First-principles data

rev-vdW-DF2//r2SCAN+rVV10 predicts that the reaction H* → H(g) (desorption of a radical) at a surface Ga atom on otherwise clean GaAs(110) (a neighbouring As bears nothing, 1.35 nm² cell) (remark: not checked against measurements) has a desorption reaction energy of 1.67 eV.